Calculated properties

[optB88-vdW] LiGaSe2 (space group R3m) (remark: doubtful: it includes the strain energy of another functional's geometry): heat of formation = -0.9 eV atom⁻¹